Calculated properties

With optB88-vdW//rev-vdW-DF2, we obtain for dissociation of adsorbed SiH<sub>2</sub>I<sub>2</sub> into SiHI<sub>2</sub>* and H* on Si-terminated Mo<sub>3</sub>Si(110) (remark: the same calculation in rev-vdW-DF2 missed its lab check; it probably has a faster way to split) a reaction barrier measured from the adsorbed reactant of 0.10 eV and a transition-state level on the energy profile, with the gas-phase reactant as zero of -1.64 eV.
With RPBE//rev-vdW-DF2, we obtain for the Ir(CH<sub>2</sub>CHCH<sub>2</sub>)(CO)<sub>3</sub>* fragmentation step giving Ir(CO)<sub>3</sub>* + CH<sub>2</sub>CHCH<sub>2</sub>* on an Ir(211) slab (remark: it probably has a faster way to split) a reaction barrier measured from the adsorbed reactant of 0.28 eV and a transition-state level on the energy profile, with the gas-phase reactant as zero of -1.44 eV.
With RPBE//rev-vdW-DF2, we obtain for the splitting of surface-bound SiHN(CH<sub>3</sub>)<sub>2</sub> into surface-bound SiN(CH<sub>3</sub>)<sub>2</sub> and one hydrogen adatom on the silicon/titanium-terminated (131) face of C54 TiSi<sub>2</sub> (a-axis shortest, c-axis longest) a reaction barrier measured from the adsorbed reactant of 0.53 eV.
Calculations on cyclo[C(C(CH)(CH<sub>2</sub>))CCHC(CH<sub>2</sub>)CHCH]_ad → cyclo[C(C(C)(CH<sub>2</sub>))CCHC(CH<sub>2</sub>)CHCH]_ad + H_ad on the (10-15) surface of Ru with optB88-vdW//rev-vdW-DF2 (remark: the same calculation in rev-vdW-DF2 missed its lab check) yield a reaction barrier measured from the adsorbed reactant of 0.99 eV.
Calculations on Al(C<sub>2</sub>H<sub>5</sub>)Cl<sub>2</sub>(ads) → Al(C<sub>2</sub>H<sub>5</sub>)Cl(ads) + Cl(ads) on Al-terminated γ-TiAl(110) with r2SCAN+rVV10//rev-vdW-DF2 (remark: the same calculation in rev-vdW-DF2 missed its lab check; the slab's lower magnetic state isn't used) yield a reaction barrier measured from the adsorbed reactant of 0.26 eV and a transition-state level on the energy profile, with the gas-phase reactant as zero of -1.68 eV.
Calculations on CCCC* dissociation into CCC* and C* on the Al/Sc-terminated Al<sub>3</sub>Sc(111) surface with RPBE//rev-vdW-DF2 yield a reaction barrier measured from the adsorbed reactant of 1.55 eV.
Calculations on BH<sub>2</sub>Br* → BH<sub>2</sub>* + Br* on Mo(321) with RPBE//rev-vdW-DF2 yield a reaction barrier measured from the adsorbed reactant of 0.00 eV and a transition-state level on the energy profile, with the gas-phase reactant as zero of -2.01 eV.
With RPBE//rev-vdW-DF2, we obtain for the reaction SiBr2I2* → SiBrI2* + Br* on Si-terminated NbSi2(10-12) (remark: further bonds break past the saddle; the reactant is unbound in this method, so this means little) a reaction barrier measured from the adsorbed reactant of 0.14 eV.